## TaNbP2 [C2], Hf substituting for Ta (site 2 of 2), 1 in 9
MACE-MPA-0 (machine-learned potential) results
substitution energy: -0.50 eV

## langasite-type Sr<sub>3</sub>Al<sub>3</sub>Si<sub>2</sub>NbO<sub>14</sub>
DFT (r2SCAN) results
median energy of the optical transitions: 10.86 eV

## SnPtS<sub>3</sub>Se [Cm]
HSE06+D3(BJ) results
theoretical widest gap near the Fermi level: 1.161 eV
theoretical gap between filled and empty levels: 1.161 eV

## AlOCl [Pca21], sheet, 1 layer
rMS-RPBEl results
ionization energy: 8.19 eV

## (100) La<sub>3</sub>Ir surface [Pnma], 7.3 Å thick layer
r2SCAN+D3(BJ) results
density of states within about 0.2 eV of the Fermi level: 1.127 states/eV per atom

## (11-20) HgInPSe surface [R3m], 8.4 Å thick layer
r2SCAN+SOC results
ionization energy: 5.60 eV

## Pt<sub>2</sub>Au, (0001)-oriented film, around 14 Å thick, {111} surface in the parent cubic setting, substitutional Ni on the outermost Pt sites
r2SCAN+SOC results
density of states within about 0.2 eV of the Fermi level: 0.960 states/eV per atom
largest spin moment on one atom: 0.901 μB
largest orbital moment on one atom, in size: 0.056 μB

## Mg<sub>2</sub>NiCoSb<sub>2</sub> [Ibam]
MACE-MPA-0 (machine-learned potential) results
bulk modulus: 66 GPa

## (001) Nb<sub>6</sub>Mo<sub>5</sub>Ge surface [Immm], 6.8 Å thick layer
PET-OMat-S (machine-learned potential) results
surface energy: 2.72 J/m2

## Sr5Ag2In [Fmmm], Na substituting for Sr (9-fold site), 1 in 20
DFT (PBEsol) results
substitution energy: 0.46 eV

## Zn2In2S5 [R3m]
BEEF-vdW results
formation energy: -0.66 eV/atom

## (001) HfCrAl<sub>4</sub> surface [Pmma], 6.6 Å thick layer
hybrid DFT (HSE06) results
theoretical band gap: 0.00 eV